First-principles data

Task: estimate the r²SCAN+rVV10 result for Sr2Pd3Sb3 [No. 71].
Answer: colour CIELAB (L*) 69, colour CIELAB (a*) 3, colour CIELAB (b*) -2 and colour CIELAB (C*) 4